DFT results

Q: What does r2SCAN+rVV10 give for a single Mn atom adsorbed on Ta(100) (remark: functionals disagree on its spin)?
A: The shortest distance to an Ta atom at the most stable adsorption site is 2.73 angstrom, the Δz from the clean surface's topmost atom, at the most stable binding site is 1.62 angstrom, the Bader charge at the most stable site is -0.32 e and the Hirshfeld spin moment (absolute value) of the adsorbed atom at its global-minimum adsorption site is 3.78 μB.